First-principles data

When an N atom (bonded to 3 Si at 1.69 to 1.97 Å; 2.0 Å from the defect's centre; 0.6 Å into the amorphous Si3N4 from the interface) at a Si dangling bond (backed by three N) (charge -1; 2.5 Å into the amorphous Si3N4 from the interface) in a stack of structural model 2 of the SiO2 film on Si3N4 is calculated with HSE (remark: one small model of the interface), the nitrogen partial atomic charge (IAO scheme, ground state) is -1.12 e.
We ran HSE on an N atom (bonded to 3 Si at 1.75 to 1.81 Å; 1.2 Å into the amorphous Si3N4 from the interface) in a stack of Si3N4 on Si(111) (remark: one small model of the interface) and found that its nitrogen partial atomic charge (IAO scheme, ground state) is -1.07 e.
When an added N atom (bonded to 3 Si at 1.76 to 1.85 Å; 1.1 Å into the Si from the interface) at a Si dangling bond (backed by three Si, a centre of the Pb family) with N in place of the Si (charge 0; 1.1 Å into the Si from the interface) in a stack of SiO2-covered Si(001) (model #3) is calculated with HSE (remark: one small model of the interface), the nitrogen partial atomic charge (IAO scheme, ground state) is -1.01 e.
When an added N atom (bonded to 1 O at 1.54 Å, 1 Al at 1.87 Å, 1 Ga at 2.05 Å and 1 In at 2.26 Å; at the interface) at an O vacancy with added NH (charge +2; 1.4 Å into the amorphous InGaZnO4 from the interface) in a stack of a-Al2O3-coated a-InGaZnO4 is calculated with HSE (remark: one small model of the interface; includes a wider rearrangement of the stack; the passivant doesn't stay bonded at the defect), the nitrogen partial atomic charge (IAO scheme, ground state) is -0.61 e.
When an N atom (bonded to 1 H at 1.00 Å and 3 Ga at 1.95 to 1.96 Å; bonded to the added H; 1.2 Å into the GaN from the interface at the N face (000-1) of GaN) at interstitial H (charge +1; 0.2 Å into the GaN from the interface at the N face (000-1) of GaN) in a stack of coherent epitaxial film of Al0.25Ga0.75N on the (0001) surface of GaN is calculated with HSE (remark: one small model of the interface; the alloy is an ordered stand-in), the nitrogen partial atomic charge (IAO scheme, ground state) is -0.79 e.
When an N atom (bonded to 1 H at 1.02 Å and 3 Ga at 1.93 Å; 0.9 Å into the GaN from the interface at the N face (000-1) of GaN) in a stack of SiO2/GaN stack with interfaces on the polar GaN faces is calculated with HSE (remark: one small model of the interface), the nitrogen partial atomic charge (IAO scheme, ground state) is -0.83 e.
We ran HSE on an N atom (bonded to 2 Si at 1.69 Å with an angle of 131°; 4.8 Å from the defect's centre; 1.6 Å into the amorphous Si3N4 from the interface at the N face (000-1) of GaN) at an N vacancy (charge -1; 5.5 Å into the amorphous Si3N4 from the interface at the Ga face (0001) of GaN) in a stack of Si3N4 on the polar faces of GaN (remark: one small model of the interface; includes a wider rearrangement of the stack; atoms move off their sites; a bond of the stack has broken) and found that its nitrogen partial atomic charge (IAO scheme, ground state) is -1.19 e.
When an N atom (bonded to 1 H at 1.01 Å and 3 Ga at 1.95 to 1.98 Å; 1.1 Å into the GaN from the interface at the N face (000-1) of GaN) in a stack of HfO2 on GaN(0001) is calculated with HSE (remark: one small model of the interface), the nitrogen partial atomic charge (IAO scheme, ground state) is -0.82 e.